Simulation summary

r2SCAN+SOC predicts that a neutral N interstitial in Ir5RhAl6 (Cmmm) (36-atom cell, from the pure elements) (remark: doubtful: it includes the strain energy of another functional's geometry) has an E_f of 3.50 eV.
BEEF-vdW predicts that the (100) surface of Ag2CuSnTe4 (I-42m) (6.1 Å film) (remark: doubtful: it includes the strain energy of another functional's geometry) has an E_surf of 0.42 J m⁻².
GGA-PBEsol gives a neutral hydrogen interstitial defect in thallium mercury indium chloride (TlHgInCl₆) (P312) (supercell of 27 atoms) a calculated largest energy gap near the Fermi level of 1.648 eV and a calculated energy separation between the highest filled and lowest empty states of 0.169 eV.
HSEsol predicts that the (110) In₂AsSb surface (Pmc2₁) (film thickness 7.7 Å) has an electron affinity (EA) of 3.85 eV.
PET-OMAD-S (machine-learned potential) gives a selenium atom occupying an antimony lattice site (next to 3 Al and 1 Ga) in Ga₆AlAs₅Sb₂ (P1) (1 in every 6 substituted) a substitutional energy of -1.15 eV.
PET-MAD-S 1.6+D3(BJ) (machine-learned potential) gives TiP₂S₆ (R3) a softest optical mode frequency at q = 0 (negative if unstable) of 109.2 cm⁻¹.
r²SCAN predicts that SrPdAl₃ intermetallic (I4mm) has a volume per atom of 20.9 Å³/atom.
SevenNet-0 (machine-learned potential) predicts that palladium tin fluoride (PdSnF₆) (P3̄1c) (remark: doubtful: the cell is unstable against strain in DFT) has a C44 of 13.42 GPa and a Voigt-Reuss-Hill Poisson ratio ν_VRH of 0.314.
GGA-PBEsol gives a neutral manganese antisite on the germanium site in a sheet of Mn₂GeI₆ (36-site supercell, all Δμ = 0 relative to the elemental phases) (remark: not the ground state) an E_f of 0.00 eV.
r2SCAN+D4 gives an arsenic atom occupying a tellurium lattice site in CuAlSTe (Cc) (1 in every 10 substituted) (remark: doubtful: the moment doesn't fit the electron count, so bands are partly filled on this k-mesh) a net μ_spin per cell of 0.889 Bohr magnetons and a largest local magnetic moment (spin contribution) of 0.136 Bohr magnetons.
r²SCAN gives LaAu₂Zn₂ intermetallic (I4/mmm) a formation enthalpy of -0.62 eV per atom.
rMS-RPBEl gives Fe4SiGe3 (Im-3m) a DOS within ~0.4 eV of EF of 0.327 states/eV per atom and an energy of mixing ΔE_mix (reference states: FeSi and FeGe, both in space group Pm3̄m) of 28.69 meV atom⁻¹.
GGA-PBEsol gives Mg₂Zn₄GeO₈ (I4/mmm) an isotropic aggregate VP of 6.835 km/s, a polycrystalline transverse sound velocity of 3.701 km/s and a Debye temperature (elastic) of 567.8 K.
GGA-PBEsol predicts that Sc₃Ir₂Co intermetallic (P3̄m1) has a unit-cell parameter a of 4.467 Å, a unit cell dimension c of 10.94 Å, a ρ_calc of 10.16 g/cm^3, a mean nearest-neighbour distance of 2.712 Å and a shortest interatomic distance of 2.697 Å.
GGA-PBEsol gives Ti5Nb5Mo2 (C2/m) a DOS within ~0.4 eV of EF of 1.448 states/eV per atom, a VRH shear modulus G of 36.79 GPa, an E_VRH of 102.5 GPa and a Voigt-Reuss-Hill Poisson ratio ν_VRH of 0.394.
optPBE-vdW predicts that the (101̄1) facet of Nb₃W₂Mo₂ intermetallic (R3̄m) (film thickness 7.7 Å) (remark: doubtful: it includes the strain energy of another functional's geometry) has an E_surf of 3.25 J m⁻².